Computed values

protonolysis reaction RuCl4 + HN(CH3)2 → Ru(N(CH3)2)Cl3 + HCl in the gas phase
functional: transition-state theory with Eckart tunneling on ωB97M-V//ωB97X-D3(BJ)
remark: this method missed its lab check on rates; a ground state's spin is unsure
log10 of the rate constant in cm³ molecule⁻¹ s⁻¹ (100 °C, high-pressure limit): -16.3
log10 of the rate constant in cm³ molecule⁻¹ s⁻¹ (200 °C, high-pressure limit): -15.8
log10 of the rate constant in cm³ molecule⁻¹ s⁻¹ (300 °C, high-pressure limit): -15.4
log10 of the rate constant in cm³ molecule⁻¹ s⁻¹ (400 °C, high-pressure limit): -15.1